First-principles data

| formula | system | functional | remark | monolayer thickness (from the uncoated surface's top atom to the molecules', not counting H) [Å] |
|---|---|---|---|---|
| bare rutile TiO2(110) | ordered monolayer of the thiol C11H24S (R-SH → RS* + H*, R = undecyl, H* on a surface anion), 2.61 molecules per nm², 1 per cell | rev-vdW-DF2 | this kind of calculation missed its lab check; sensitive to the slab's thickness | 7.8 |
| bare (1̄11)-oriented monoclinic ZrO₂ surface | ordered monolayer of the phosphonic acid C6H2F5O3P (R-PO(OH)2 → RPO3H* + H*, R = pentafluorophenyl, H* on a surface anion), molecules packed at 3.38 per nm², 3 to a cell | rev-vdW-DF2 | this kind of calculation missed its lab check; protons moved, so the layer isn't quite the equation's product | 6.8 |
| unfunctionalized MgO(100) | ordered monolayer of the carboxylic acid C13H26O2 (R-COOH → RCOO* + H*, R = dodecyl, H* on a surface anion), molecules packed at 3.79 per nm², 1 to a cell | rev-vdW-DF2 | this kind of calculation missed its lab check | 12.9 |
| unfunctionalized RuAl(110) | ordered monolayer of the alkyne C10H18 (R-C≡CH → RCC* + ½ H2, R = octyl), molecules packed at 5.32 per nm², 2 to a cell | rev-vdW-DF2 | this kind of calculation missed its lab check; r2SCAN+rVV10's magnetism here may be an artefact | 12.0 |
| adsorbate-free Mo(110) surface | ordered monolayer of the carboxylic acid C12H22O2 (R-COOH → RCOO* + ½ H2, R = undec-10-enyl), molecules packed at 4.09 per nm², 2 to a cell | rev-vdW-DF2 | this kind of calculation missed its lab check; a carboxylate has bent over, and binds through its carbon too | 12.1 |
| OH-terminated α-quartz SiO₂(0001) with 9.7 geminal OH groups per nm² | ordered monolayer of the aminosilane C11H19NSi (O-H* + R-SiMe2(NMe2) → O-SiMe2R* + HNMe2, R = benzyl), molecules packed at 1.95 per nm², 2 to a cell | rev-vdW-DF2 | this kind of calculation missed its lab check | 5.8 |
| unfunctionalized AlN(101̄0) | ordered monolayer of the carboxylic acid C9H18O2 (R-COOH → RCOO* + H*, R = octyl, H* on a surface anion), molecules packed at 4.32 per nm², 2 to a cell | rev-vdW-DF2 | this kind of calculation missed its lab check | 11.0 |
| bare rutile GeO2(110) | ordered monolayer of the sulfonic acid C12H26O3S (R-SO3H → RSO3* + H*, R = dodecyl, H* on a surface anion), 3.74 molecules per nm², 2 per cell | rev-vdW-DF2 | this kind of calculation missed its lab check; sensitive to the slab's thickness | 11.9 |